CCSD(T)//ωB97X-D3(BJ) run on gas-phase dissociation SnH3(OSiMe3) → SnH2(OSiMe3) + H (remark: not checked against measurements) finished: bond dissociation energy at 0 K = 3.18 eV
r2SCAN+rVV10 run on GeSe in the amorphous state, one H2O molecule, at one cell's bottleneck, centred 1.66 Å from the nearest atom of the undisturbed glass, closest contact H to Se 2.19 Å, at the transition state (remark: a learned potential made the glass; a lower path may be missing) finished: harmonic wavenumber of the guest with the glass held still (highest mode) = 3570 cm-1, harmonic wavenumber of the guest with the glass held still (2nd highest mode) = 3450 cm-1, harmonic wavenumber of the guest with the glass held still (3rd highest mode) = 1570 cm-1, harmonic wavenumber of the guest with the glass held still (4th highest mode) = 560 cm-1, harmonic wavenumber of the guest with the glass held still (5th highest mode) = 380 cm-1, harmonic wavenumber of the guest with the glass held still (6th highest mode) = 330 cm-1
PBEsol ΔSCF on r2SCAN+rVV10 geometries run on bare W(110) slab, C atom (in C5H4; bonded to H and 2 C, and to W of the surface; one of 2 alike) of the adsorbed product of the step C5H5* → C5H4* + H* (earlier: Cp is adsorbed alone), coverage 0.88 per nm² (remark: its lab check passed, but had no case like this; the product may have lower forms) finished: core-level C 1s binding energy (from the Fermi level, calibrated to one measured line) = 284.81 eV
HSE06-D3(BJ)//r2SCAN+rVV10 run on LaCl₃(10-10), reaction La* + Cl* + Hdmae(g) → La(dmae)* + HCl(g) (dmae = 2-dimethylaminoethoxide) at a top La atom (originally bonded to 8 Cl), 1.96 nm² cell (remark: not checked against measurements) finished: reaction energy of the ligand's uptake = -0.23 eV
optB88-vdW//rev-vdW-DF2 run on dissociation of adsorbed TaBr into adsorbed Ta and Br on Si-terminated TaSi₂(10-12) precovered with 15.7 Si per nm², 1.53 nm² cell (remark: this method puts whole depositions too far uphill; the surface itself rearranges; the layer rearranges into a lower form than its reference; an adsorbed state may be short-lived; the layer has a lower arrangement that the search missed; the layer is metastable) finished: reaction energy (each species adsorbed separately) = 0.78 eV
HISS run on interstitial oxygen near the interfaces of a HfO₂/SiO₂ bilayer dielectric on Si(001), 2.7 Å into the amorphous SiO2 from interface 2, the first interface of SiO2 with HfO2, bonded to 2 Si at charge -1, bonded to 2 Si at charge -2, Fermi level at the VBM of Si, against O2 molecules (remark: one site in one model; its rebonding leaves an atom further out short of a bond; not converged with the cell's size; not checked against measurements) finished: formation energy (charge -1) = -2.63 eV, formation energy (charge -2) = -1.44 eV
PBEsol run on β-Si₃N₄(0001) functionalized with NH₂ at 6.0/nm² and NH at 6.0/nm², band of the N-H stretch of NH bonded to two Si (one mode per cell) at the reacting site after the step N-H* + Hf(OMe)4 → N-Hf(OMe)3* + MeOH, 1.5 nm² cell (remark: such values missed their lab check in r2SCAN+rVV10; the product may have lower forms) finished: harmonic wavenumber = 3390 cm-1
RPBE run on Ru transport along the coincidence interface of Cu(111) with TaN(0001) of WC type, Ta-terminated, matched at 4:3 surface cells, rotated by 30°, TaN strained by -0.6% and -0.6% (remark: the same calculation in r2SCAN missed its lab check; an idealized interface; may depend on the cell's width) finished: segregation energy from its most stable site in bulk Cu (negative if bound) = -1.03 eV